{"formula": "orthorhombic Mg₃Ga₂Sb₂TeSe₂", "sg": "Imm2", "case": "donors: 5, acceptors: 5, bias: 0.3", "xc": "HSE06 with spin-orbit coupling, on the junction's k-mesh", "calculated band gap of the junction material with spin-orbit coupling [eV]": 1.63}
{"formula": "KCoIr2Te8", "sg": "P-1", "xc": "HSE", "calculated band gap Eg [eV]": 0.30}
{"formula": "monoclinic Ni₄In₇SnO₁₆", "sg": "P2/m", "xc": "r2SCANh", "formation energy [eV per atom]": -1.67}
{"formula": "tetragonal Ta₂Nb₈O₇", "sg": "P4/mmm", "xc": "r²SCAN", "ρ_calc [g/cm³]": 8.92, "ΔE vs. competing phases [meV per atom]": 34, "cohesive energy (E_coh) [eV per atom]": 6.93, "Fermi-level density of states [per eV per atom]": 0.40}